First-principles data

[PBEsol on HSE06 geometries] monoclinic HfO2 (P21/c), pair made of a titanium dopant on a hafnium site and an interstitial lithium atom, charge 0, spin 1/2, about C1 symmetry, nucleus: O with 1 Li at 2.07 Å, 3 Hf at 2.17 to 2.25 Å and 1 Ti at 2.24 Å, 2.24 Å from the atom with the most spin: a_iso(¹⁷O) = 2.48 MHz, ¹⁷O anisotropic hfi parameter (A∥ − a)/2 = -2.04 MHz, ¹⁷O quadrupolar coupling constant C_Q = 0.84 MHz, site spin magnetisation (Voronoi-cell integration) = 0.013 electrons